Simulation summary

Q: What does PBEsol, with the gap widened to HSE06's give for TmBiO3 (space group R-3) (carriers: electrons) (remark: 4f levels left out)?
A: The electronic permittivity with the gap widened to HSE06's is 4.7 and the static permittivity with the gap widened to HSE06's is 24.4.

Q: What does PBEsol, with the gap widened to HSE06's give for BeGa2SnAs4 (space group I-4) (carriers: electrons)?
A: The electronic permittivity with the gap widened to HSE06's is 11.5 and the static permittivity with the gap widened to HSE06's is 13.3.

Task: estimate the PBEsol, with the gap widened to HSE06's result for zinc-blende BeTe (carriers: holes).
Answer: electronic permittivity with the gap widened to HSE06's 6.7 and static permittivity with the gap widened to HSE06's 7.9

Q: What does PBEsol, with the gap widened to HSE06's give for cuprite (Cu2O) (carriers: electrons)?
A: The electronic permittivity with the gap widened to HSE06's is 7.1 and the static permittivity with the gap widened to HSE06's is 8.0.

Task: estimate the PBEsol, with the gap widened to HSE06's result for BeGeN2 (space group Pmc2_1) (carriers: holes).
Answer: electronic permittivity with the gap widened to HSE06's 4.6 and static permittivity with the gap widened to HSE06's 8.8

Q: What does PBEsol, with the gap widened to HSE06's give for LiAl3SnSb2 (space group Imm2) (carriers: holes)?
A: The electronic permittivity with the gap widened to HSE06's is 12.6 and the static permittivity with the gap widened to HSE06's is 14.8.

Task: estimate the PBEsol, with the gap widened to HSE06's result for Zn2BeSe3 (space group Cmc21) (carriers: electrons).
Answer: electronic permittivity with the gap widened to HSE06's 5.8 and static permittivity with the gap widened to HSE06's 8.4

Q: What does PBEsol, with the gap widened to HSE06's give for AlTe (space group P6_3/mmc) (carriers: electrons)?
A: The electronic permittivity with the gap widened to HSE06's is 7.2 and the static permittivity with the gap widened to HSE06's is 8.7.

Q: What does PBEsol, with the gap widened to HSE06's give for chalcopyrite MgSnSb2 (carriers: electrons)?
A: The electronic permittivity with the gap widened to HSE06's is 11.2 and the static permittivity with the gap widened to HSE06's is 12.9.

Q: What does PBEsol, with the gap widened to HSE06's give for ordered Mg0.125Zn0.875Se (space group F-43m)?
A: The electronic permittivity with the gap widened to HSE06's is 5.9 and the static permittivity with the gap widened to HSE06's is 9.2.

Q: What does PBEsol, with the gap widened to HSE06's give for 3R-AgAlO2 (carriers: electrons)?
A: The electronic permittivity with the gap widened to HSE06's is 5.1 and the static permittivity with the gap widened to HSE06's is 9.7.

Task: estimate the PBEsol, with the gap widened to HSE06's result for anatase TiO2 (space group I41/amd).
Answer: electronic permittivity with the gap widened to HSE06's 5.4 and static permittivity with the gap widened to HSE06's 52.6

Task: estimate the PBEsol, with the gap widened to HSE06's result for ordered Cd0.25Zn0.75Se (space group P6_3mc) (carriers: electrons).
Answer: electronic permittivity with the gap widened to HSE06's 6.2 and static permittivity with the gap widened to HSE06's 9.2

Q: What does PBEsol, with the gap widened to HSE06's give for trigonal Mg3As2 (carriers: holes)?
A: The electronic permittivity with the gap widened to HSE06's is 9.6 and the static permittivity with the gap widened to HSE06's is 22.7.

Task: estimate the PBEsol, with the gap widened to HSE06's result for LiPN2 (space group I-42d) (carriers: holes).
Answer: electronic permittivity with the gap widened to HSE06's 3.8 and static permittivity with the gap widened to HSE06's 8.7

Task: estimate the PBEsol, with the gap widened to HSE06's result for SiTe2 (space group I-42d) (carriers: electrons).
Answer: electronic permittivity with the gap widened to HSE06's 7.6 and static permittivity with the gap widened to HSE06's 10.0